Calculated properties

compound; case; method; remark; result
Au_Si–H complex near the Si(001)/Si4O5N2 interface; 3.4 Å into the Si from interface 1; hybrid DFT (HSE06); "one site in one model; not checked against measurements"; binding energy E_b with respect to a free H atom (E_F at the Si CBM, E_b > 0 if bound) 2.25 eV
In_Si + H near the SiO2/Si(001) interface (model 3); 3.4 Å into the Si from interface 1; hybrid DFT (HSE06); "one site in one model; the passivant doesn't stay bonded at the defect; its rebonding leaves an atom further out short of a bond; its depth differs with its charge; not checked against measurements"; binding energy of H relative to a free H atom (positive if bound), charge state -1 before and after binding 0.83 eV
an S vacancy with added H near the interface of h-BN on monolayer MoS2; 1.5 Å into the monolayer MoS2 from interface 1; HSE06+D3(BJ); "one site in one model; includes a wider rearrangement of the stack; not checked against measurements"; binding energy of H relative to a free H atom (positive if bound), charge state -2 before and after binding 2.49 eV
C on O's site with added H near the interface of amorphous HfO2 on amorphous InGaZnO4; 6.7 Å into the amorphous InGaZnO4 from interface 1; HISS; "one site in one model; includes a wider rearrangement of the stack; an unsure charge correction; the passivant doesn't stay bonded at the defect; a nearby site is lower; a lower state of another sort isn't counted; not checked against measurements"; "E_b(H) at E_F = E_V of a-InGaZnO4 (vs. free H atom, E_b > 0 means bound) 5.00 eV; binding energy of H relative to a free H atom (positive if bound), Fermi level at midgap of amorphous InGaZnO4 3.23 eV"
near-interface O vacancy with incorporated H in the HfO2/Si(001) stack; 2.7 Å into the amorphous HfO2 from interface 1, the upper (001) face of Si against HfO2; HISS; "one site in one model; a nearby site is lower; a lower state of another sort isn't counted; a lower structure may be missing; not checked against measurements"; "energy gained on binding a free hydrogen atom when the Fermi level lies at silicon mid-gap 2.53 eV; binding energy E_b with respect to a free H atom (E_F at the Si CBM, E_b > 0 if bound) 3.23 eV"
C on N's site with added H near the interface of Si3N4 on the polar faces of GaN; 6.0 Å into the GaN from interface 2, the N face, (000-1), of GaN against Si3N4; HISS; "one site in one model; not checked against measurements"; "H BE w.r.t. isolated atom (Fermi level at GaN VB maximum, positive = bound) 4.53 eV; binding energy relative to an isolated H atom with the Fermi level at midgap of GaN (positive = bound) 2.51 eV; binding energy relative to an isolated H atom with the Fermi level at the conduction band minimum of GaN (positive = bound) 0.48 eV"
Ga DB (N_3 back-bonds) with added H near the SiO2/GaN(1-100) interface; 0.7 Å into the GaN from interface 2; HISS; "one site in one model; a lower structure may be missing; not checked against measurements"; "binding energy relative to an isolated H atom with the Fermi level at midgap of GaN (positive = bound) 2.10 eV; binding energy relative to an isolated H atom with the Fermi level at the conduction band minimum of GaN (positive = bound) 3.41 eV"
near-interface N vacancy with incorporated H in the Si3N4/Si(001) stack; 2.1 Å into the amorphous Si3N4 from interface 1; hybrid DFT (HSE06); "one site in one model; a lower state of another sort isn't counted; includes a wider rearrangement of the stack; the defect moves or rebonds away from this site; not checked against measurements"; "hydrogen binding energy referenced to the free atom for a Fermi level at the silicon valence band edge (positive when bound) 4.48 eV; energy gained on binding a free hydrogen atom when the Fermi level lies at silicon mid-gap 5.04 eV"
(V_N + H) near the interface of polar-oriented Al0.25Ga0.75N with overlying Si3N4; 1.4 Å into the amorphous Si3N4 from interface 2, the N face, (000-1), of Al0.25Ga0.75N against Si3N4; HISS; "one site in one model; the passivant doesn't stay bonded at the defect; its depth differs with its charge; not checked against measurements"; "H BE w.r.t. isolated atom (Fermi level at Al0.25Ga0.75N VB maximum, positive = bound) 6.52 eV; binding energy relative to an isolated H atom with the Fermi level at midgap of Al0.25Ga0.75N (positive = bound) 4.22 eV"
Ga dangling bond with three N back-bonds plus an added H atom near the interface between SiO2 and the polar faces of Al0.25Ga0.75N; 0.6 Å into the Al0.25Ga0.75N from interface 1, the metal face, (0001), of Al0.25Ga0.75N against SiO2; HISS; "one site in one model; a lower structure may be missing; not checked against measurements"; "binding energy relative to an isolated H atom with the Fermi level at midgap of Al0.25Ga0.75N (positive = bound) 2.18 eV; binding energy relative to an isolated H atom with the Fermi level at the conduction band minimum of Al0.25Ga0.75N (positive = bound) 3.10 eV"
C on Si's site with added H near the interface of nitrided SiO2 on the polar faces of 4H-SiC; 3.2 Å into the 4H-SiC from interface 1, the Si face, (0001), of 4H-SiC against nitrided SiO2; DFT (r2SCAN); "one site in one model; the passivant doesn't stay bonded at the defect; not checked against measurements"; "binding energy of H relative to a free H atom (positive if bound), charge state +1 before and after binding 3.77 eV; binding energy of H relative to a free H atom (positive if bound), charge state 0 before and after binding 2.92 eV; H binding energy E_B w.r.t. the free atom in the p-type limit (E_F at the VBM of 4H-SiC, positive means bound) 3.77 eV; energy gain on capture of a neutral H atom from vacuum (Fermi level at the centre of the 4H-SiC gap, positive if exothermic) 2.92 eV"